DFT results

Within LAK on r²SCAN geometries, a Zn atom (bonded to 4 O; 3.59 Å from the defect) at an O vacancy (charge 0; the missing O was bonded to 4 Zn; nearest metals Zn at 1.5 Å, Zn at 1.7 Å, Zn at 2.4 Å, Zn at 2.9 Å and Zn at 3.0 Å) in amorphous Ga-Zn oxide (Ga:Zn = 1:5) (remark: such values missed their lab check; a learned potential made the glass; includes a lasting rearrangement of the glass) is found to have a zinc-67 quadrupolar coupling C_Q of -13.4 MHz.